First-principles data

* the aqueous cleavage of the Si-Si bond of SiH(SiH3)2-SiH3 (a cluster model of silicon) by water, 6 further explicit waters, in pure water, associative path: ωB97M-V/C-PCM//B3LYP-D4 (remark: this method missed its lab check) ΔG of the reactant complex vs. separated reactants (25 °C) 29.7 kJ/mol, G_rel of the intermediate (adduct, 25 °C, separated reactants as reference) 116.4 kJ/mol, free energy of the second transition state (Si–Si bond breaking with hydrogen transfer) with respect to the isolated reactants at 25 °C 149.9 kJ/mol, Gibbs free energy change from the separated reactants to the product complex at 25 °C -27.9 kJ/mol
* Cl on O's site in amorphous In-Ga-Zn oxide (In:Ga:Zn = 5:1:6), at an O site originally bonded to Ga at 1.82 Å, In at 2.13 Å, In at 2.19 Å, Fermi level at the conduction band minimum, against ½Cl2 and ½O2: HSE06 (relaxed in HSE06) (remark: a learned potential made the glass; not checked against measurements; one site in one model; the ion has left its site, so it's more like an interstitial near a neutral vacancy; includes a lasting rearrangement of the glass) formation energy of the defect in the -1 charge state 3.77 eV
* C vacancy near the 4H-SiC/nitrided SiO2 interface, polar faces, 3.2 Å into the 4H-SiC from interface 2, the C face, (000-1), of 4H-SiC against nitrided SiO2, at a site bonded to 4 Si, Fermi level at the VBM of 4H-SiC, against graphite: HISS (remark: one site in one model; includes a wider rearrangement of the stack; the carrier is trapped on other atoms nearby; involves a charge that breaks a bond of the interface's own; not checked against measurements) formation energy, charge state +1 2.13 eV, formation energy, charge state 0 3.81 eV
* SiH3Br/HfSi(210) (Si termination, lattice parameters b < c < a): RPBE//rev-vdW-DF2 (remark: the same calculation in rev-vdW-DF2 missed its lab check; some starts fell apart, so it may be short-lived) Ead (negative = bound) -0.82 eV, formation energy relative to SiH4(g), HBr(g) and H2(g) -1.50 eV
* YAl3N4 [Cm], rhenium-on-yttrium substitution, ordered phase of the alloy: HSE06 luminescence band width at 300 K for capture of a hole by the defect with charge +1 0.56 eV
* a-In–Ga–Zn–O with cation ratio In:Ga:Zn = 1:1:2, O atom (bonded to 2 Ga and 1 Zn; 2.60 Å from the defect) at interstitial H (charge +1; as a hydroxyl; nearest metals Ga at 2.5 Å, In at 2.6 Å, In at 2.7 Å, Ga at 2.9 Å and Zn at 3.0 Å): HSE06 on r2SCAN geometries (remark: such values missed their lab check; a learned potential made the glass) electric quadrupole coupling constant C_Q of the O-17 nucleus 5.19 MHz
* germanium-doped cubic SrTiO3 (space group Pm-3m), 6.25% Ti-site substitution, 1.0×10²¹ cm⁻³, neutral dopants arranged periodically, fixed undoped r2SCAN cell, without spin-orbit interaction: HSE06 on r2SCAN geometries (remark: this method missed its lab check) computed doping-induced band gap change between the host-like band edges 0.039 eV
* W at the (221)[1-10] Σ9 STGB of fcc Ir, sitting substitutionally on Ir positions, solute excess counted as 2.25 solute atoms per nm²: r2SCAN + Landauer transport (remark: this method missed its lab check on pure metals' clean boundaries; may not be converged) impurity-induced excess boundary resistance (resistance × area) 0.123 fΩ m², area-normalized resistance 0.757 fΩ m², 1 − T̄ (T̄ = mean electron transmission probability) 59.7 %, Landauer conductance per unit area 0.7888 ×10¹⁵ S/m²
* the aqueous cleavage of the Si-H bond of SiH(GeH3)2-H (a cluster model of SiGe) by water (helped by NH3), 3 further explicit waters, etchant at 1 mol/L, associative path: LC-ωPBE-D3(BJ)/SMD//B3LYP-D4 (remark: this method missed its lab check; rough, as its top isn't a saddle) Gibbs free energy of activation ΔG‡ at 25 °C for the greatest climb from the reactants or any previously reached minimum 102.6 kJ/mol, per-bond log10 TST rate (rate in s⁻¹) for 1 M etchant at T = 25 °C -5.2
* V2N [P-31m], Cr migration by the interstitial mechanism: PBEsol on r2SCAN geometries (remark: not checked against measurements) in-plane migration barrier, (001) plane 1.19 eV, migration barrier in all three dimensions 1.51 eV, dissolution energy of Cr at the rate-limiting saddle point (reference: bulk chromium) 5.65 eV
* [Pd(C2H7NO)2]²⁺ in aqueous solution, square planar, singlet, ligand bound by 2 alcohol OH and 2 amine N, protonated at coordinated alcohol O ×2; ligand, in any protonation state: ethanolamine: ωB97M-V/SMD//B3LYP-D4 with 12 explicit outer waters total IAO charge on the outer water molecules 0.38 e
* a single Cr adatom at an A step (with a square microfacet) of Cu(111): GGA-PBEsol (remark: the same calculation in r2SCAN+rVV10 missed its lab check on barriers) upper-terrace surface diffusion activation energy, hop mechanism 0.040 eV, step-edge diffusion barrier (hopping along the step's foot) 0.237 eV, E_hop for descent over the step (from the upper edge) 0.641 eV, excess energy of the hop-down transition state over the terrace-hop transition state 0.634 eV, exchange barrier for interlayer transport down the step, measured from the upper-edge site 0.469 eV, Ehrlich-Schwoebel (ES) barrier, exchange mechanism, as descent saddle minus terrace saddle 0.462 eV
* CH3NH2 adsorbed on Al/Ru-terminated RuAl(110): rev-vdW-DF2 ΔE_ZPE upon adsorption 0.08 eV, q_ads (Bader) 0.11 e, adsorption-induced work function change at a coverage of one adsorbate per 1.01 nm² -0.90 eV, ω_max of the adsorbate (harmonic) 3418 cm-1
* gaseous S(NHMe)(NEtMe), name: (ethylmethylamido)(methylamido)sulfur: ωB97M-V//ωB97X-D3(BJ) (remark: the ion is at best metastable) S-centred 3p character of the orbital holding the additional electron in the fragmented anion 74 %, N-centred 2p character of the orbital holding the additional electron in the fragmented anion 17 %, H-centred 1s character of the orbital holding the additional electron in the fragmented anion 4 %, root-mean-square (RMS) radius of the attached electron's orbital in the fragmented anion 1.7 Å
* MFM capacitor at V = 0 (film: Pca21 Hf0.5Zr0.5O2 (001), both electrodes: TaN (111) with Ta termination), 8 cation planes thick, ordered alloy, rock-salt TaN strained to fit the film, abrupt single-domain model, polarization counted from cubic fluorite, with 1 O added for each outermost cation at its top interface, polarized away from the top interface, planes counted from the interface that the polarization points away from: r2SCAN+rVV10 (remark: not checked against measurements) average cation charge from Bader analysis in cation layer 1 2.63 e, average cation charge from Bader analysis in cation layer 2 2.67 e, average cation charge from Bader analysis in cation layer 3 2.67 e, average cation charge from Bader analysis in cation layer 4 2.67 e, average cation charge from Bader analysis in cation layer 5 2.67 e, average cation charge from Bader analysis in cation layer 6 2.67 e
* gas-phase dissociative ionization e⁻ + AlMe(SMe) → AlMe + SMe⁺ (rearranged) + 2 e⁻: r2SCAN-D4//ωB97X-D3(BJ) (remark: not checked against measurements) thermodynamic threshold (T = 0 K) 10.56 eV